{"formula": "Ba3Mo2O7", "sg": "I4/mmm", "xc": "r2SCAN meta-GGA", "density [g/cm³]": 6.68, "energy above competing phases [meV/atom]": -5, "cohesive energy [eV/atom]": 5.79}
{"formula": "monoclinic Ac5O12Pt2", "sg": "C2/m", "xc": "r2SCAN meta-GGA", "density [g/cm³]": 8.93, "energy above competing phases [meV/atom]": -10, "cohesive energy [eV/atom]": 5.98, "states at Fermi level [per eV per atom]": 0.31}
{"formula": "wurtsalt ZnZrN2", "sg": "P3m1", "xc": "r2SCAN meta-GGA", "density [g/cm³]": 6.24, "energy above competing phases [meV/atom]": -57, "cohesive energy [eV/atom]": 5.31}
{"formula": "tetragonal calcium lanthanum sulfide", "sg": "I-42d", "xc": "r2SCAN meta-GGA", "density [g/cm³]": 4.49, "energy above competing phases [meV/atom]": 14, "cohesive energy [eV/atom]": 5.60, "measured": "CaLa2S4 (Th3P4 type, I-43d): density 4.48 g/cm³ (direct density measurement)"}
{"formula": "monoclinic KLiO5Si2", "sg": "P21", "xc": "r2SCAN meta-GGA", "density [g/cm³]": 2.57, "energy above competing phases [meV/atom]": -15, "cohesive energy [eV/atom]": 5.69}
{"formula": "monoclinic C3Hf2Nb2", "sg": "C2/m", "xc": "r2SCAN meta-GGA", "density [g/cm³]": 10.23, "energy above competing phases [meV/atom]": 20, "cohesive energy [eV/atom]": 7.77, "states at Fermi level [per eV per atom]": 0.30}
{"formula": "Li2Mn2Si2O7", "sg": "Ama2", "xc": "r²SCAN+U", "density [g/cm³]": 3.43, "energy above competing phases [meV/atom]": 32}
{"formula": "monoclinic Hg2S3Zn", "sg": "Cc", "xc": "r²SCAN+rVV10", "density [g/cm³]": 6.70, "energy above competing phases [meV/atom]": 35, "cohesive energy [eV/atom]": 2.52}
{"formula": "rhombohedral ordered MgSe0.75S0.25", "sg": "R3m", "xc": "r²SCAN+rVV10", "density [g/cm³]": 3.03, "energy above competing phases [meV/atom]": 39, "cohesive energy [eV/atom]": 3.80}
{"formula": "cubic Sb4Se8Sn", "sg": "F-43m", "xc": "r²SCAN+rVV10", "density [g/cm³]": 5.15, "energy above competing phases [meV/atom]": 54, "cohesive energy [eV/atom]": 3.06}
{"formula": "monoclinic titanium pyroarsenate", "sg": "C2/c", "xc": "r2SCAN meta-GGA", "density [g/cm³]": 4.07, "energy above competing phases [meV/atom]": 5, "cohesive energy [eV/atom]": 4.88}
{"formula": "hexagonal Co5FeGe3", "sg": "P63/mcm", "xc": "r2SCAN meta-GGA", "density [g/cm³]": 9.01, "energy above competing phases [meV/atom]": 145, "cohesive energy [eV/atom]": 4.43, "states at Fermi level [per eV per atom]": 0.48}